Simulation summary

We ran HSE06 hybrid DFT on a (001)-oriented WCaBa2N4 surface [Fddd, #70] (Ba termination above Ca, from the bulk band edges) and found that its ionization potential is 3.1 eV.
When the (11-1) surface of Al2Si2O7 [C2/c] (ending in 2 O over AlO, from the bulk band edges) is calculated with HSE06 hybrid DFT, the ionization potential is 9.2 eV.
We ran HSE06 hybrid DFT on a (001)-oriented Ba5Se4S surface [Immm, #71] (half a layer of BaSe termination above BaSe, BaSe and BaS, from the bulk band edges) and found that its ionization potential is 5.0 eV.
We ran HSE06 hybrid DFT on the (001) surface of BaSrSiS4 [P21/m] (ending in Ba over S, from the bulk band edges) and found that its ionization potential is 4.6 eV.
When a (10-1)-oriented Gd2GeO5 surface [P21/c, #14] (O termination above O and O, from the bulk band edges) is calculated with r2SCAN meta-GGA, the ionization potential is 6.7 eV.
We ran r2SCAN+U on the (001) surface of CaCrP2O7 [P-1] (ending in O over O, from the bulk band edges) and found that its ionization potential is 5.7 eV.
We ran HSE06 hybrid DFT on a (001)-oriented LaP7 surface [P21/c, #14] (P termination above P, P and P, from the bulk band edges) and found that its ionization potential is 5.9 eV.
We ran HSE06 hybrid DFT on the (001) surface plane of lithiotantite (Ta3LiO8) (O termination above O, from the bulk band edges) and found that its ionization potential is 10.2 eV.
When a (100)-oriented Mg2Ba2P3 surface [C2/m, #12] (Ba termination above P, from the bulk band edges) is calculated with HSE06 hybrid DFT, the ionization potential is 1.8 eV.
When a (1-10)-oriented C20H26MnN4O12S2 surface [P-1, #2] (H (out of MnC2H4N2O4) termination above C (out of C4O), HN (out of H2N), C (out of CH2), H (out of HO2), C (out of CH) and CH, from the bulk band edges) is calculated with HSE06 hybrid DFT, the ionization potential is 6.0 eV.
We ran r2SCAN+rVV10 on a (101)-oriented InAgTeS surface [I212121, #24] (Te termination above In, from the bulk band edges) and found that its ionization potential is 5.5 eV.
We ran HSE06 hybrid DFT on a (21-32)-oriented Ca2SrO3 surface [P-3m1, #164] (Ca2SrO3 termination above Ca2SrO3, from the bulk band edges) and found that its ionization potential is 4.8 eV.
When a (010)-oriented olivine-type Ca2GeS4 surface (half a layer of Ca termination above S, from the bulk band edges) is calculated with r2SCAN+rVV10, the ionization potential is 5.5 eV.
We ran r2SCAN meta-GGA on a (110)-oriented Ag2GeSeS2 surface [Cmc21, #36] (GeSeS termination above Ag, from the bulk band edges) and found that its ionization potential is 5.8 eV.
We ran HSE06 hybrid DFT on a (101)-oriented InCa2LiGe2 surface [Pnma, #62] (Li termination above LiGe, from the bulk band edges) and found that its ionization potential is 3.2 eV.
We ran HSE06 hybrid DFT on a (111)-oriented WMnSrBaO6 surface [F-43m, #216] (half a layer of Mn termination above BaO3, from the bulk band edges) and found that its ionization potential is 3.8 eV.
When the (01-12) surface of Mg3N2 [R-3c] (ending in Mg over N, from the bulk band edges) is calculated with r2SCAN meta-GGA, the ionization potential is 4.4 eV.
We ran HSE06 hybrid DFT on the (10-11) surface of SrAs [P-62m] (ending in half a plane of Sr over As, from the bulk band edges) and found that its ionization potential is 2.9 eV.
We ran r2SCAN meta-GGA on a (30-1)-oriented Ag2B2SeS3 surface [C2, #5] (S termination above Ag2B2SeS, from the bulk band edges) and found that its ionization potential is 5.7 eV.
We ran r2SCAN+rVV10 on the (100) surface of CaLa2Se4 [I-42d] (ending in half a plane of Ca over 2 Se, from the bulk band edges) and found that its ionization potential is 4.7 eV.
When a (010)-oriented SnHfO4 surface [Cmmm, #65] (O termination above HfSnO2, from the bulk band edges) is calculated with r2SCAN meta-GGA, the ionization potential is 8.3 eV.
When a (11-1)-oriented CaNb2O21P6 surface [C2/m, #12] (half a layer of O termination above Ca, from the bulk band edges) is calculated with r2SCAN meta-GGA, the ionization potential is 9.0 eV.
When a (310)-oriented Cr4CoNiS8 surface [F-43m, #216] (half a layer of Cr2S4 termination above 2 S, from the bulk band edges) is calculated with HSE06 hybrid DFT, the ionization potential is 6.6 eV.
When a (112)-oriented Mo2PrTlO8 surface [P4/nnc, #126] (O termination above O, from the bulk band edges) is calculated with r2SCAN meta-GGA (remark: 4f levels left out), the ionization potential is 7.2 eV.